| crystal | symmetry | case | method | remark | result |
|---|---|---|---|---|---|
| Ca-Ag-Cd compound Ca2AgCd | P4/mmm | - | optB88-vdW | - | near-Fermi-level density of states (DOS, window half-width ≈ 0.2 eV) 0.816 states/eV per atom |
| Hf3ZrC2N2 | P4mm | on the lattice of Hf3TiC2N2 | HSE06 | - | near-Fermi-level density of states (DOS, window half-width ≈ 0.2 eV) 0.156 states/eV per atom |
| Hf-Rh-Cu-Al compound HfRhCuAl | F-43m | - | r2SCAN+SOC | - | near-Fermi-level density of states (DOS, window half-width ≈ 0.2 eV) 0.551 states/eV per atom; Fermi velocity averaged over the Fermi surface 4.379 10⁵ m/s |
| niobium oxide NbO | Pm-3m | +3% biaxial strain in the (110) plane, other dimensions held | PBEsol | - | near-Fermi-level density of states (DOS, window half-width ≈ 0.2 eV) 0.413 states/eV per atom; strain-induced change in total energy 39.26 meV atom⁻¹; mean biaxial stress (tension positive) 15.99 GPa |
| Er2BiTe | R-3m | - | r2SCAN | doubtful: the cell isn't fully relaxed | near-Fermi-level density of states (DOS, window half-width ≈ 0.2 eV) 3.073 states/eV per atom; Fermi velocity averaged over the Fermi surface 0.623 10⁵ m/s; spin polarisation near the Fermi level -93.62 %; maximum atom-resolved spin moment 2.611 Bohr magnetons |
| beta-BW | Cmcm | - | optB88-vdW | - | near-Fermi-level density of states (DOS, window half-width ≈ 0.2 eV) 0.402 states/eV per atom; Fermi velocity averaged over the Fermi surface 6.627 10⁵ m/s |
| yttrium aluminum gallium nitride Y6AlGaN2 | Fm-3m | +2.25% shear strain between [110] and [001] | r2SCAN+SOC | - | near-Fermi-level density of states (DOS, window half-width ≈ 0.2 eV) 0.384 states/eV per atom; strain-induced change in total energy 2.314 meV atom⁻¹; shearing stress (τ) 1.532 GPa |
| palladium silver sulfide Pd5AgS | P4/mmm | - | PBEsol | doubtful | near-Fermi-level density of states (DOS, window half-width ≈ 0.2 eV) 0.530 states/eV per atom |